Computed values

[GGA-PBEsol] CuI2O6 (space group No. 4), oxygen-site fluorine (F_{O}) (site 3 of 6), substituted fraction x = 1/24: substitutional energy = -0.90 eV
[WC] AgPtNb6 (space group No. 200), platinum-site gold (Au_{Pt}), substituted fraction x = 1/4 (remark: doubtful: it includes the strain energy of another functional's geometry): substitutional energy = 1.32 eV
[vdW-DF] AlGaPAs (space group No. 25), aluminum-site mercury (Hg_{Al}), substituted fraction x = 1/8 (remark: doubtful: it includes the strain energy of another functional's geometry): substitutional energy = 1.95 eV
[vdW-DF3-opt2] BaPd2Al (space group R-3m), Ga substituting for Al, 1 in 8 (remark: doubtful: it includes the strain energy of another functional's geometry): substitutional energy = 0.18 eV
[GGA-PBEsol] RuY3Mg7 (space group No. 194), yttrium-site lanthanum (La_{Y}), substituted fraction x = 1/12: substitutional energy = 0.08 eV
[LDA] AlBP2 (space group No. 31), aluminum-site zinc (Zn_{Al}), substituted fraction x = 1/8 (remark: doubtful: it includes the strain energy of another functional's geometry): substitutional energy = 0.71 eV
[HSE] ThSi2-type YSi2 (space group I41/amd), Sb substituting for Si, 1 in 36 (remark: doubtful): substitutional energy = 0.96 eV
[OFR2] Sn2Nb2ZrHf (space group No. 107), tin-site antimony (Sb_{Sn}) (next to 4 Hf, 4 Nb and 1 Zr), substituted fraction x = 1/10 (remark: doubtful: it includes the strain energy of another functional's geometry): substitutional energy = -0.51 eV
[r²SCAN] IrPTe (space group No. 29), phosphorus-site sulfur (S_{P}), substituted fraction x = 1/8: substitutional energy = 1.11 eV
[LDA] Ti2GaN (space group P63/mmc), W substituting for Ti, 1 in 16 (remark: doubtful: it includes the strain energy of another functional's geometry): substitutional energy = 2.27 eV
[HSE] SiGe (space group Pnnm), As substituting for Ge, 1 in 16 (remark: doubtful: it includes the strain energy of another functional's geometry): substitutional energy = 0.78 eV
[HSE] SrCo2Al9 (space group P6/mmm), Pt substituting for Co, 1 in 4: substitutional energy = -1.38 eV
[HSE] Cu2ZnSnSe4 (space group I-42m), Pd substituting for Sn, 1 in 4 (remark: doubtful: it includes the strain energy of another functional's geometry): substitutional energy = 2.27 eV
[SevenNet-0 (machine-learned potential)] AlTiN (space group No. 119), titanium-site zirconium (Zr_{Ti}), substituted fraction x = 1/10: substitutional energy = 0.24 eV
[r²SCAN] zircon (ZrSiO4), zirconium-site molybdenum (Mo_{Zr}), substituted fraction x = 1/6: substitutional energy = 7.52 eV
[MACE-MPA-0 (machine-learned potential)] Cr5B6 (space group No. 65), chromium-site iron (Fe_{Cr}) (site 2 of 3), substituted fraction x = 1/20: substitutional energy = 0.76 eV